Calculated properties

At the RPBE//r²SCAN+rVV10 level, initially bare Rh(111), after adsorbing 5.4 F per nm² (0.75 nm² cell) (remark: r2SCAN+rVV10 missed its lab check on level shifts; r2SCAN+rVV10's magnetism here may be an artefact) shows a surface work function of 5.96 eV and a change in work function from the unmodified surface of 0.97 eV.

At the rev-vdW-DF2//r²SCAN+rVV10 level, N-covered Ag(111) at a coverage of 13.9 N atoms/nm², starting from the clean surface (0.86 nm² supercell) (remark: a rebuilt layer, which a real surface needn't reach; r2SCAN+rVV10 missed its lab check on level shifts; the slab may be too thin) shows a surface work function of 6.08 eV and a change in work function from the unmodified surface of 1.35 eV.

At the rev-vdW-DF2//r²SCAN+rVV10 level, the reconstructed C54 TiSi2(001) slab with 7.7 Br per nm² adsorbed (1.57 nm² supercell) (remark: a rebuilt layer, which a real surface needn't reach) shows a surface work function of 5.40 eV and a change in work function from the unmodified surface of 0.82 eV.

According to rev-vdW-DF2//r²SCAN+rVV10, the (2×1) O/W(110) surface (1/2 ML O in 3-fold hollows) with an additional 7.1 adsorbed F per nm² (1.13 nm² supercell) (remark: a rebuilt layer, which a real surface needn't reach; r2SCAN+rVV10 missed its lab check on level shifts) has a surface work function of 6.20 eV and a change in work function from the unmodified surface of 0.93 eV.